DFT results

DFT (PBEsol) gives Zr diffusion along the Σ5 (310)[001] symmetric tilt grain boundary in bcc Mo (remark: the same calculation in r2SCAN missed its lab check; may depend on the cell's width) a migration energy of the Zr interstitial or interstitialcy along [001] of 0.89 eV and a migration energy of the Zr interstitial or interstitialcy along [1$\bar{3}$0] of 2.64 eV.